DFT-PBE run on FeB-type hafnium monosilicide(100) surface, 10.4 Å film finished: DOS within ~0.2 eV of EF = 0.523 states/eV per atom
DFT-PBEsol run on PtNiSi2 (space group P4mm) finished: DOS within ~0.2 eV of EF = 0.254 states/eV per atom, average Fermi velocity = 5.727 10⁵ m/s
DFT-PBE run on SiO2 (silica), (100) film, about 10 Å thick, with Se for the outermost O finished: DOS within ~0.2 eV of EF = 0.070 states/eV per atom
DFT-PBEsol run on Fe3Ge2 (space group P-6m2) finished: DOS within ~0.2 eV of EF = 0.773 states/eV per atom, spin polarization around the Fermi energy = -23.99 %, largest local spin magnetic moment μ_spin = 2.021 μ_B
LDA (VWN) run on MoReS4 (space group Pmma), sheet, 2 layers finished: DOS within ~0.2 eV of EF = 0.463 states/eV per atom
DFT (LDA) run on FeSe (space group P4/nmm), sheet, 4 layers (remark: doubtful) finished: DOS within ~0.2 eV of EF = 0.747 states/eV per atom
DFT-PBE run on HfTi2, (100) film, about 7 Å thick ({111} on the underlying cubic axes), with Nb for the outermost Ti finished: DOS within ~0.2 eV of EF = 1.513 states/eV per atom
WC run on TaCu (space group R-3m) finished: DOS within ~0.2 eV of EF = 0.756 states/eV per atom, average Fermi velocity = 5.476 10⁵ m/s
revPBE run on tetragonal KFe2As2(101) surface (space group No. 139), 7.1 Å film finished: DOS within ~0.2 eV of EF = 0.644 states/eV per atom, spin polarization around the Fermi energy = -46.23 %, largest local spin magnetic moment μ_spin = 2.243 μ_B
PW91 run on rhombohedral AgAl(11-20) surface (space group No. 166), 10.2 Å film finished: DOS within ~0.2 eV of EF = 0.403 states/eV per atom
DFT-PBE run on alpha-LiBi(110) surface, 9.4 Å film (remark: doubtful) finished: DOS within ~0.2 eV of EF = 0.459 states/eV per atom
DFT-PBEsol run on ω-titanium(0001) surface, 9.3 Å film finished: DOS within ~0.2 eV of EF = 1.077 states/eV per atom
DFT-PBEsol run on NbW2CrP2 (space group P4mm) finished: DOS within ~0.2 eV of EF = 0.544 states/eV per atom
DFT-r2SCAN run on cubic YTh3(111) surface (space group No. 221), 8.6 Å film finished: DOS within ~0.2 eV of EF = 1.431 states/eV per atom
PW91 run on CoSn2 (cobalt distannide), (101) film, about 8 Å thick, with Bi for the outermost Sn finished: DOS within ~0.2 eV of EF = 0.821 states/eV per atom
DFT-PBEsol run on NiH (space group Fm-3m) finished: DOS within ~0.2 eV of EF = 0.422 states/eV per atom, average Fermi velocity = 4.089 10⁵ m/s